Computed values

LAK on r2SCAN geometries predicts that an O atom (neighbours Ga at 1.82 Å (which has 4 O), Zn at 1.92 Å (4 O), Zn at 2.01 Å (4 O); 3.04 Å from the defect) at an O vacancy holding two H (charge 0; as two H on metals; the missing O was bonded to 1 Ga and 3 Zn; nearest metals Zn at 1.7 Å, Zn at 1.9 Å, Zn at 2.5 Å, Ga at 3.1 Å and In at 3.4 Å) in amorphous InGaZnO4 (remark: such values missed their lab check; a learned potential made the glass) has a ¹⁷O quadrupole coupling constant (C_Q) of 4.65 MHz and an electric-field-gradient (EFG) asymmetry η of 0.82.